Calculated properties

When the recoil ejection of HfF from the surface of non-crystalline HfO₂ bearing 6.7 OH nm⁻², then with F in place of OH at 1.7 nm⁻² (HfF launched as a whole along the outward normal, its Hf having 5 bonds to surface O and lying 3.22 Å below the outermost atom, 1.19 nm² surface cell, T = 0 K) is calculated with r²SCAN (remark: a learned potential made the glass), the mean d_Hf-O to the surface prior to the kick is 2.12 Å, the d(Hf-F) within the group, prior to the kick is 1.95 Å, the summed Bader atomic charges of the moiety before the momentum kick is 1.92 e, the QTAIM charge of the kicked Hf atom prior to the kick is 2.65 e and the mean Bader charge on the bonded O neighbors before the kick is -1.31 e.